When the vacancy–Cl complex (V(O)–Cl(O)) in monoclinic ZrO2 (charge +2, spin 1/2, on the O site with 3 Zr at a mean 2.09 Å and the O site with 3 Zr at a mean 2.09 Å, about C1 symmetry, nucleus: Zr with 5 O at 2.02 to 2.14 Å and 1 Cl at 2.43 Å, 3.61 Å from the atom with the most spin) is calculated with r2SCAN on HSE06 geometries (remark: hardly checked against measurements for such a metal; the orbital term is left out, and may be large; the isotropic part lacks core polarization; in a test radical the isotropic part was over 25% off the all-electron value), the axial ⁹¹Zr hyperfine coupling b (A∥ = a + 2b) is -6.40 MHz.
When SiH3 on the CO-modified Mo3Si(110) slab (silicon termination, initial CO surface density 3.0 per nm²) (1.35 nm² cell) is calculated with rev-vdW-DF2 (remark: this method missed its lab check on clean surfaces), the formation energy (against SiH4(g) and H2(g)) is -1.17 eV and the change in adsorption energy from the clean surface (positive if weaker) is 0.01 eV.
When an O vacancy near the interface of amorphous Al2O3 on monolayer MoS2 (5.3 Å into the amorphous Al2O3 from interface 2, at a site bonded to 3 Al) is calculated with HSE06+D3(BJ) (remark: one site in one model), the net spin moment (charge state +1) is 1 μB, the shortest distance across the vacancy, Al-Al (charge state +1) is 3.02 Å and the largest Hirshfeld spin of one atom, on Al (charge state +1) is 0.23 μB.
When an In atom (bonded to 6 O; 3.92 Å from the defect) at an O vacancy with one H 2.8 Å away (charge -1; as H on metal; the missing O was bonded to 3 In; the metals nearest to the vacant site are In at 1.5 Å, In at 1.9 Å, In at 2.3 Å, In at 2.8 Å and In at 3.4 Å) in In-Zn-O in the amorphous phase (In:Zn at. ratio 5:1) is calculated with LAK on r2SCAN geometries (remark: such values missed their lab check, which had only other elements; a learned potential made the glass; metals trap two of the electrons, and in HSE06 such forms are almost never as stable as charge +1), the quadrupole coupling C_Q of ¹¹⁵In is 162 MHz.
When Mn in an interstitial position in zinc blende Si0.5Ge0.5 (an ordered alloy, charge +1, spin 2, about C3v symmetry, nucleus: Mn with 4 Si at 2.40 to 2.52 Å and 6 Ge at 2.81 to 2.83 Å, part of the defect and with the most spin) is calculated with HSE06, the net spin on the atom (in its Voronoi cell) is 3.808 electrons, the net s spin on the atom (in its PAW sphere) is 0.025 electrons, the net p spin on the atom (in its PAW sphere) is 0.024 electrons and the net d spin on the atom (in its PAW sphere) is 3.644 electrons.
When layered hexagonal AlN co-doped with 25 cat% Sr and 25 cat% Ti, held flat (stress-free, one quasi-random Al24Sr12Ti12N48 cell) is calculated with r2SCAN+rVV10 (remark: not checked against measurements), the lattice constant a is 3.568 Å and the lattice constant c is 4.559 Å.
We ran PBEsol on rescaled r2SCAN geometries on F in an interstitial position in WSi2 (tungsten silicide) [#139] (under 1 bar each of HF and H2, if no compound forms) (remark: not checked against measurements) and found that its log10 of the solubility in F atoms per host atom (100 °C) is -81.1, its log10 of the solubility in F atoms per host atom (400 °C) is -46.9 and its log10 of the solubility in F atoms per host atom (800 °C) is -30.9.
We ran ωB97M-V/SMD//B3LYP-D4 on NH3-promoted Si–O hydrolysis in water of Si(CH3)2(OH)-OSiH3 (a cluster model of low-k organosilicate glass) (3 further explicit waters, etchant at 1 mol/L, associative path) (remark: this method missed its lab check) and found that its gas-phase electronic part of the Gibbs energy barrier at 25 °C is 9.1 kJ/mol, its continuum solvation part of the Gibbs energy barrier at 25 °C is -0.9 kJ/mol, its zero-point part of the Gibbs energy barrier at 25 °C is 15.7 kJ/mol, its thermal enthalpy part of the Gibbs energy barrier at 25 °C is -5.2 kJ/mol and its entropic (-TΔS) part of the Gibbs energy barrier at 25 °C is 65.2 kJ/mol.
We ran PBEsol on r2SCAN geometries on a Mg-on-Al substitution in Ru-Al compound Ru2Al3 [#139] (the lowest of the inequivalent sites, rich limits set by the pure elements or spontaneous vacancies, ignoring other compounds) (remark: not checked against measurements) and found that its solution energy (Ru-rich, Mg from bulk Mg) is 0.28 eV and its solution energy (Al-rich, Mg from bulk Mg) is 1.40 eV.
We ran PBEsol ΔSCF on r2SCAN+rVV10 geometries on an O atom (bonded to N, and to 2 Hf of the surface) of intact adsorbed N2O on bare monoclinic HfO2(001) (coverage 0.95 per nm²) (remark: not checked against measurements; the surface is metastable, as it has a lower form) and found that its core-level O 1s binding-energy shift (relative to O bonded to N in gaseous N2O) is -3.65 eV.
We ran LC-ωPBE-D3(BJ)/SMD//B3LYP-D4 on F⁻-induced Si–O bond scission in the SiO2 model cluster SiF3-OSi(OH)3 in water (4 further explicit waters, etchant at 1 mol/L, associative path) (remark: this method missed its lab check) and found that its Gibbs energy barrier at 25 °C (largest rise from the reactants or any minimum reached first) is 37.1 kJ/mol and its log10 of the Eyring rate per bond in s⁻¹ (25 °C, 1 mol/L of etchant) is 6.3.
We ran HSE06 on a W-on-In substitution in ordered In0.5Al0.5P [#115] and found that its emission width at 300 K (hole capture at charge 0) is 0.27 eV.
When the V_Si–C complex in Pd2Si (palladium silicide) [#189] (the lowest of the inequivalent Si sites, C next to 6 Pd) is calculated with r²SCAN (remark: rough, from a coarse k-mesh), the relaxation volume is -3.4 Å³.
We ran r2SCAN+rVV10 on the reaction F(g) → F(surface) on Pd(111) slab, initially bare, with F surface coverage of 15.3 atoms per square nanometre (0.79 nm² cell) (remark: this method missed its lab check; a rebuilt layer, which a real surface needn't reach; its electronic state is in doubt; r2SCAN+rVV10's magnetism here may be an artefact) and found that its mean reaction energy (from zero up to this coverage) is -3.09 eV.
We ran PBEsol on Hf0.75Zr0.25O2:Ca (6.25 cat%) in the monoclinic P21/c phase with compensating V_O on 3.12% of sites (stress-free, one quasi-random Hf23Zr7Ca2O62 cell) and found that its mean static permittivity (at fixed strain) is 18.4, its lowest principal static permittivity (at fixed strain) is 15.5, its middle principal static permittivity (at fixed strain) is 19.3 and its highest principal static permittivity (at fixed strain) is 20.4.
When the solution-phase reaction H2O2 + SiF2(OH)(CH2SiH3) → H2O + SiF2(OH)(OCH2SiH3) (solvent: water) (undissociated molecules at 1 mol/L in pure water, no explicit solvent) is calculated with LC-ωPBE-D3(BJ)/SMD//B3LYP-D4 (remark: checked against only a few measurements), the Gibbs energy of reaction at 25 °C is -292.7 kJ/mol.